Calculated properties

* ZnGa2SnAs4 in I-42m: GGA-PBEsol lowest optical phonon at the zone centre (negative if imaginary) 65.46 cm⁻¹, mean lattice thermal conductivity at 300 K 19.12 W/(m K), lattice thermal conductivity along the c axis at 300 K 19.42 W/(m K), mean lattice thermal conductivity at 300 K with a single isotope of each element 19.61 W/(m K)
* SrPdP in I41md: MACE-MPA-0 (machine-learned potential) lowest optical phonon at the zone centre (negative if imaginary) 80.48 cm⁻¹
* HfZrS4 in P2/m, -3% uniaxial strain along [010]: HSE06+D3 lowest optical phonon at the zone centre (negative if imaginary) 15.21 cm⁻¹
* Li2HfCl6 in R-3, -1% uniaxial strain along [11-20]: HSE06+D3 lowest optical phonon at the zone centre (negative if imaginary) 86.80 cm⁻¹
* ClCsK₂O in P4/mbm, No. 127: GGA-PBEsol lowest optical phonon at the zone centre (negative if imaginary) 23.05 cm⁻¹
* AlSb₂Ti₆ in P-62m, No. 189: GGA-PBEsol lowest optical phonon at the zone centre (negative if imaginary) 109.8 cm⁻¹
* HfS₆SnZr in Cm, No. 8, biaxially strained by +2% in the (001) plane, cell otherwise fixed: rVV10 lowest optical phonon at the zone centre (negative if imaginary) 47.14 cm⁻¹
* Zr4InO2Se in P-6m2: GGA-PBEsol lowest optical phonon at the zone centre (negative if imaginary) 72.10 cm⁻¹, resistivity from phonons at 300 K (in the basal plane) 105.2 μΩ cm, resistivity from phonons at 300 K (along c) 161.5 μΩ cm, electrons' mean free path at 300 K 1.547 nm